First-principles data

compound; symmetry; system; method; remark; result
Al2SeSCl2; Pm; +1.2% uniaxial strain along [010]; rev-vdW-DF2; doubtful; directionally averaged hole effective mass (harmonic mean) 1.390 m0
Ca2GeF8; C2/m; on the lattice of Sr2GeF8; r²SCAN; -; "mean nearest-neighbour (NN) spacing 1.984 Å; Ca-site bond length averaged over the 8 nearest neighbours 2.506 Å"
C10H6O2; P-1; at 0.5 GPa; HSE06+D3; -; calculated bandgap 3.8 eV
AlCo3; Pm-3m; +3% biaxial strain in the (001) plane; SCAN; -; net spin moment 1.1 Bohr magnetons per atom